With r2SCAN+rVV10, we obtain for Si(100)-(2×1) with one Cl on each dimer atom and adsorbed InCl3 (0.85 intact molecules per nm²) a shortest bond from adsorbate In to surface Cl of 2.84 Å and a largest change in In-Cl bond length on adsorption of 0.019 Å.